formula & symmetry & case & expt. & theory & remark & result \\
\hline
Ga$_4$Al$_2$AsSb$_5$ & C2, #5 & +1% biaxial strain in the (001) plane, other dimensions held & - & TASK & - & theoretical electronic band gap 1.2 eV \\
ZnCd$_2$Sn$_3$O$_6$ & P4mm, #99 & - & - & r2SCAN+rVV10 & - & ΔE$_f$ -1.2 eV atom⁻¹ \\
BaVMnP$_2$ & I$\bar{4}$m2, #119 & - & - & r2SCAN & doubtful & magnetic moment per atom 0.3 μ_B/atom \\
Zn2TiO4 & P4122 & - & formation enthalpy -1649.8 kJ/mol (tetragonal, 298 K) & HSE06 & - & ΔE$_f$ -2.3 eV atom⁻¹ \\
GdCuOSe & P4/nmm, #129 & - & - & r2SCAN & - & ΔE$_f$ -2.1 eV atom⁻¹ \\
Ni$_2$CuAl & P2/m, #10 & - & - & OFR2 & - & density of states within about 0.2 eV of the Fermi energy 0.699 states/eV per atom \\
CeZnIn & P6$_3$/mmc, #194 & - & - & HSE06 & - & density of states within about 0.2 eV of the Fermi energy 0.507 states/eV per atom; near-E$_F$ spin polarization 30.16 %; maximum site-projected spin moment 1.106 μB \\
CaSc$_2$Ni & P4/mmm, #123 & - & - & PBEsol & - & density of states within about 0.2 eV of the Fermi energy 1.180 states/eV per atom; avg. Fermi velocity v$_F$ 2.819 10⁵ m/s \\
BeCu$_2$SiTeSe$_3$ & Pm, #6 & - & - & PET-OMat-S (machine-learned potential) & - & arithmetic mean of the Voigt and Reuss shear moduli 19.70 GPa; Young's modulus (Voigt–Reuss–Hill average) 52.88 GPa; maximum phonon frequency at Γ (simulation cell) 567.3 1/cm; relative energy vs. the P1 ordering with 67% heteroatomic pairs 101.1 meV atom⁻¹; Poisson's ratio (Voigt–Reuss–Hill average) 0.342; longitudinal wave velocity of the polycrystalline aggregate 4.037 km/s \\
TiNb$_2$TaSi$_4$ & Pmm2, #25 & - & - & PET-OMAD-S (machine-learned potential) & without LO-TO splitting & highest phonon wavenumber at q = 0 (without LO–TO splitting) 418 1/cm \\
Sr6TaO8 & Fm-3m & - & - & SOGGA & - & atomic volume 17 Å^3/atom \\
cubic CdS & F$\bar{4}$3m, #216 & +0.75% shear strain between [110] and [001] & unstrained CdS (sphalerite, F-43m): band gap 2.42 eV (298 K) & TASK & - & theoretical smallest direct gap 2.589 eV \\